With BEEF-vdW, we obtain for a nickel atom occupying a thallium lattice site (site 1 of 2) in RbScTl2Cl6 (R3) (1 out of 6) (remark: doubtful: it includes the strain energy of another functional's geometry) a substitution energy of 2.87 eV.
With HSE06, we obtain for a selenium atom occupying a sulfur lattice site (site 1 of 2) in Nb2S (C2/m) (1 out of 12) a density of states within about 0.4 eV of the Fermi level of 0.436 states/eV per atom.
Calculations on an antimony atom occupying an arsenic lattice site in Cs2Al2As2O9 (P-1) (1 out of 4) with HSE06 yield a calculated widest gap near the Fermi level of 5.271 eV and a calculated gap between filled and empty levels of 5.271 eV.
Calculations on ZrMnGe (I4/mmm) with LDA yield a density of states within about 0.2 eV of the Fermi level of 0.979 states/eV per atom, a spin polarisation near the Fermi level of -32.01 % and a largest spin moment on one atom of 3.035 μB.
Calculations on Co4Si5 (P2_1/m) with HSE03 yield a density of states within about 0.4 eV of the Fermi level of 0.173 states/eV per atom.
With PBEsol, we obtain for a (100)-oriented slab of Ti5Sn (~8 Å thick, outermost Ti replaced by Hf) a mean distance to the nearest neighbour of 2.844 Å, a height between the outermost atoms of 6.685 Å and a distance from a replaced site to the nearest atom of the rest of the film of 2.815 Å.
Calculations on a chromium atom occupying a manganese lattice site in H4MnPO5F (P-1) (1 out of 4) with PBEsol+DMFT yield a largest lasting moment of a d shell in the paramagnet of 4.877 μB and a largest instantaneous moment of a d shell of 4.889 μB.
Calculations on Sc2Pt3Sn (P-3m1) with r2SCAN+SOC yield a density of states within about 0.4 eV of the Fermi level of 0.467 states/eV per atom.
Calculations on a two-dimensional crystal of SnInS2Br (P2_1/m) (2-layer) with MS0 yield an electron affinity of 4.54 eV.
Calculations on Rh2Al3(10-10) (P-3m1) (slab thickness = 10.8 Å) with HISS yield a calculated band gap of 0.00 eV.
Calculations on a selenium atom occupying an oxygen lattice site in ScOF (scandium oxyfluoride) (P4_12_12) (1 out of 16) with r2SCAN yield a calculated widest gap near the Fermi level of 3.682 eV and a calculated gap between filled and empty levels of 3.682 eV.
With vdW-DF-C09, we obtain for a neutral sodium vacancy defect (site 1 of 2) in Na3GaI4 (I4/mmm) (relative to the pure elements, supercell of 32 atoms) (remark: doubtful: it includes the strain energy of another functional's geometry) a defect formation energy of 2.80 eV.
Calculations on a lithium atom occupying a nickel lattice site in Ni2In3 (P-3m1) (1 out of 12) with r2SCAN yield a density of states within about 0.4 eV of the Fermi level of 0.327 states/eV per atom.
With LDA, we obtain for CoCu2Al3(11-20) (P3m1) (slab thickness = 8.2 Å) a net moment of 0.09 μB per atom.
With PBEsol, we obtain for Cs2BaCd2O4 (C2/m) a mean electron mass of 0.38 electron masses.
With LDA, we obtain for Sc4NiCu3 (P4/mmm) a density of states within about 0.4 eV of the Fermi level of 0.822 states/eV per atom.
With MACE-MPA-0 (machine-learned potential), we obtain for Ru4FeAl5(110) (P4/mmm) (slab thickness = 4.2 Å) a surface energy of 2.08 J/m².
With OFR2, we obtain for a neutral platinum vacancy defect in Hf3Ti2Pt3 (P6_3/mcm) (32-atom host supercell) a density of states within about 0.4 eV of the Fermi level of 0.964 states/eV per atom.
With r2SCAN, we obtain for an antimony atom occupying a silicon lattice site in HP-clinoenstatite magnesium metasilicate (x_Sb = 25%) a net spin moment of the cell of 1 μB and a largest spin moment on one atom of 0.198 μB.
With r2SCAN, we obtain for RuPt3 (P4/mmm) a mean Fermi velocity of 4.155 10⁵ m/s.
With r2SCAN, we obtain for AuCNS (C2/c) (remark: doubtful) an energy of formation of 0.23 eV per atom.
With TPSS, we obtain for Pt substituting for Zn in orthorhombic ZnSiN2 (Pna21) (1 in 8) a calculated gap between filled and empty levels of 0.296 eV.
Calculations on LaRuIrB2(100) (I-4m2) (slab thickness = 5.9 Å) with r2SCAN yield a calculated band gap of 0.00 eV.
Calculations on CdHg2Zn2Se5(100) (Imm2) (slab thickness = 8.3 Å) with HISS yield a calculated smallest direct gap of 1.991 eV.
Calculations on BaCd(110) (Pm-3m) (slab thickness = 8.8 Å) with TASK yield a density of states within about 0.2 eV of the Fermi level of 0.851 states/eV per atom.
Calculations on the (100) surface of NaCaClBr2 (Cmcm) (4.1 Å film) with HSE06 yield an ionization potential of 7.60 eV.
Calculations on Sr3MgIn(001) (Cmcm) (slab thickness = 8.7 Å) with LDA yield a calculated band gap of 0.00 eV.
With r2SCAN+D3(BJ), we obtain for a neutral bromine self-interstitial in KNaTeBr6 (P312) (27-atom host supercell) a calculated widest gap near the Fermi level of 1.056 eV and a calculated gap between filled and empty levels of 0.961 eV.
Calculations on W4Mo3(001) (C2/m) (slab thickness = 15.6 Å) with r2SCAN+SOC yield a density of states within about 0.2 eV of the Fermi level of 0.629 states/eV per atom.
With HSE06+D3, we obtain for ordered PtS0.75Se1.25 (Cm) a volume of 19.9 Å³ per atom.
Calculations on Ce4S5O3 (P-43m) with r2SCAN (remark: doubtful) yield a mean electron mass of 3.54 electron masses.
Calculations on TiMo3Ge7Si (Pm) with HSE06 yield a density of states within about 0.4 eV of the Fermi level of 0.303 states/eV per atom.